DFT results

According to LAK on r²SCAN geometries, an H atom (neighbours Ga at 1.63 Å (which has 4 O), Zn at 1.66 Å (3 O); nearest O at 2.37 and 2.52 Å; H at 2.03 Å) at an O vacancy holding two H (charge 0; as two H on metals; the missing O was bonded to 2 Ga and 2 Zn; nearest metals Zn at 1.9 Å, Ga at 2.0 Å, Ga at 2.1 Å, Zn at 2.4 Å and Zn at 3.4 Å) in amorphous InGaZnO_x (In/Ga/Zn molar ratio 1/3/2) (remark: such values missed their lab check, which had only other elements; a learned potential made the glass) has a C_Q (e²qQ/h) of ²H of 0.076 MHz and an asymmetry parameter of the nuclear quadrupole interaction of 0.47. At the HSE06 on r²SCAN geometries level, an H atom (of a hydroxyl; nearest O at 0.967 and 2.51 Å; its O has Ga at 1.90 Å (which has 4 O), Ga at 1.95 Å (5 O)) at interstitial H (charge +1; as a hydroxyl; nearest metals Ga at 2.4 Å, Ga at 2.5 Å, Zn at 2.9 Å, In at 3.1 Å and Ga at 3.2 Å) in amorphous InGaZnO_x (In/Ga/Zn molar ratio 1/2/1) (remark: such values missed their lab check, which had only other elements; a learned potential made the glass) shows a C_Q (e²qQ/h) of ²H of 0.296 MHz and an asymmetry parameter of the nuclear quadrupole interaction of 0.07.